Computed values

Task: estimate the PBEsol ΔSCF on r²SCAN+rVV10 geometries result for a surface O atom (bonded to 2 Ga, and to Si of the adsorbate; level with the adsorbate-free surface's top heavy atom) beside reacted Si2H6 (split into H5Si2 (on O) and H (on Ga)) on bare (010) face of beta-Ga2O3 (coverage 0.73 per nm²) (remark: its lab check passed, but had no case like this; the surface is metastable, as it has a lower form; other products may be lower).
Answer: core-level O 1s binding energy (from the vacuum level of the adsorbate-free surface, calibrated to one measured line) 537.45 eV and core-level O 1s binding-energy shift (relative to the substrate's own line) 1.02 eV

Q: What does r²SCAN ΔSCF on r²SCAN+rVV10 geometries give for a Ta atom (in C6H18N3Ta; bonded to 3 N, and to 2 O of the surface) of the adsorbed product of the step O-H* + O-Ta(NMe2)4* → (O)2Ta(NMe2)3* + HNMe2 (earlier: Ta(NMe2)5 binds at O-H and loses NMe2 as HNMe2) on amorphous SiO2 with a surface OH density of 4.1 nm⁻² (coverage 0.69 per nm²) (remark: its lab check passed, but had no case like this; one small patch, and a learned potential made the glass; the surface is metastable, as it has a lower form; its calibration, in a metal, may not carry over; the product may have lower forms; less sure for a transition metal in a compound)?
A: The core-level Ta 4f7/2 binding energy (from the vacuum level of the adsorbate-free surface, calibrated to one measured line) is 30.56 eV.

Task: estimate the optB88-vdW//rev-vdW-DF2 result for the reaction TiF4* + SiH3* → TiF3* + SiH3F* on Si/Ti-terminated C54-TiSi2(131) (axes a < b < c) (remark: this method puts whole depositions too far uphill).
Answer: reaction energy (each species adsorbed separately) 0.16 eV

Task: estimate the DFT (r2SCAN) result for vacancy-mediated migration of Hf in MoC (#187) (on Mo's site, paired with a vacancy of Mo).
Answer: Bader charge of Hf (at the transition state) 1.93 e, magnetic moment of Hf (at the transition state) 0 μB, relaxation volume (at the transition state) 4.8 Å³, shortest Hf-C distance (at the transition state) 2.22 Å and shortest Hf-Mo distance (at the transition state) 2.83 Å

Task: estimate the HSE06 on r²SCAN+rVV10 geometries result for Hf0.5Zr0.5O2 (Pca2₁) doped with Ce at 12.5% of the cation sublattice ((111) film at +2% biaxial strain, one quasi-random Hf14Zr14Ce4O64 cell, lowest unconstrained path found for polarization reversal in 32 formula units) (remark: not checked against measurements).
Answer: switching barrier 15.8 meV per formula unit

Task: estimate the DFT (r2SCAN) result for an O atom (bonded to 3 Ga; 3.09 Å from the defect) at an O vacancy with one H 2.1 Å away (charge -1; as H on metal; the missing O was bonded to 1 In and 2 Ga; the metals nearest to the vacant site are Ga at 1.6 Å, Ga at 1.6 Å, In at 2.3 Å, Ga at 3.5 Å and Ga at 3.8 Å) in a-In–Ga–Zn–O with cation ratio In:Ga:Zn = 2:3:1 (remark: such values missed their lab check; a learned potential made the glass; metals trap two of the electrons, and in HSE06 such forms are almost never as stable as charge +1).
Answer: quadrupole coupling C_Q of ¹⁷O 5.60 MHz and field-gradient asymmetry η 0.13

Q: What does one-shot HSE06 on r²SCAN+rVV10 orbitals and geometries give for a vacuum-separated ZrO2 (001) slab containing 6 cation planes and constructed from the antipolar orthorhombic structure (space group Pbca) (indexed on a 10.1 × 5.3 × 5.1 Å cell, bare, doped with 1 Sr for Zr and 1 O vacancy per 53 Å² cell, dopants in the outermost cation layer) (remark: the same calculation in r2SCAN+rVV10 missed its lab check; the doped film is only metastable with the dopants in the middle; includes a rearrangement of a face with the dopants in the middle)?
A: The segregation energy from the film's middle (negative if favorable) is -1.707 eV per Sr.

Q: What does HSE06 on r²SCAN geometries give for Cd_Al at the Al core of the 30° Shockley partial dislocation in AlSb (#216) (Burgers vector 1/6⟨112⟩, line along ⟨110⟩, glide plane (111), core structure: glide set, with its core atoms paired along the line, one defect per 17.5 Å of line) (remark: the same calculation in r2SCAN missed its lab check in Si; includes the potential of a charged line, which depends on the cell)?
A: The binding energy to the dislocation (positive if they attract, Fermi level 0.28 eV above the valence band) is 1.06 eV and the binding energy to the dislocation (positive if they attract, Fermi level 1.35 eV above the valence band) is 0.12 eV.

Task: estimate the r²SCAN+rVV10 result for a 6-cation-layer (01-11) free-standing slab of La2O3 in the hexagonal P-3m1 phase (indexed on a 3.9 × 3.9 × 6.1 Å cell, 2×1 cell, with 2 × (O added as a peroxide) on each face per 55 Å² cell) (remark: not checked against measurements).
Answer: mean cation Bader charge in cation layer 1 (counted from the surface, mean of both faces) 2.10 e, mean cation Bader charge in cation layer 2 (counted from the surface, mean of both faces) 2.08 e and mean cation Bader charge in cation layer 3 (counted from the surface, mean of both faces) 2.08 e

Task: estimate the r²SCAN+rVV10//rev-vdW-DF2 result for the reaction MoCp2* + H* → Mo(Cp)* + CpH* on Si-terminated hexagonal MoSi2(10-11) (remark: the same calculation in rev-vdW-DF2 missed its lab check; the surface itself rearranges; the path may rise further; only an estimate, as no saddle converged).
Answer: activation barrier from the separately adsorbed reactants 1.62 eV

Task: estimate the DFT (r2SCAN) result for interstitial Mn in InAl3P4 (P-43m) (an ordered alloy).
Answer: distance from the Mn atom to its nearest neighbour, P (charge +2) 2.37 Å, distance from the Mn atom to its nearest neighbour, P (charge +1) 2.43 Å and distance from the Mn atom to its nearest neighbour, P (charge 0) 2.36 Å

Task: estimate the r²SCAN+rVV10 result for the etch step XeF2(g) → F (on 1 Pt) + XeF (on 1 Pt) (XeF2 breaking its Xe-F bond) on bare Pt(111) (1.07 nm² cell) (remark: not checked against measurements; a structure isn't fully relaxed; its electronic state is in doubt).
Answer: activation barrier (from the adsorbed state) 0.05 eV, transition-state energy (relative to the separated reactants) -0.45 eV, reverse barrier 1.00 eV and overall barrier (largest rise from any state to a later one) 0.05 eV